{"formula": "single W atom adsorbed on monolayer MoTe2", "xc": "PBEsol", "remark": "the same calculation in r2SCAN+rVV10 missed its lab check on metal adatoms; the adatom is metastable, as it's lower once it enters or rearranges the surface", "Ead, free-atom reference (negative for exothermic adsorption) [eV]": -1.963}